First-principles data

Formula, System, Theory, Remark, Result
"Co(CO)₃(NO)* → Co(CO)₃* + NO* over CoSi(100) terminated by Co and Si, CH₃ precoverage 5.1 nm⁻²", periodic surface cell of 1.17 square nanometres, RPBE//rev-vdW-DF2, "the surface itself rearranges; the layer rearranges into a higher form than its reference, and a lower one may exist; an adsorbed state may be short-lived; the barrier may be too high, as the path starts above the reactants' lowest state; the saddle has no imaginary mode on a rigid slab; further bonds break past the saddle; the reactant is unbound in this method, so this means little", "E_TS − E_IS, with the adsorbed reactant as initial state 0.29 eV"
the reaction (CH3)3CNH2* → CH3C(CH2)(CH3)NH2* + H* on Ru(0001) precovered with 5.9 Cl per nm², 1.02 nm² cell, rev-vdW-DF2, this method missed its lab check on clean surfaces' barriers, "E_TS − E_IS, with the adsorbed reactant as initial state 0.90 eV; change in apparent activation energy relative to the clean surface, both measured from the gas phase 0.47 eV"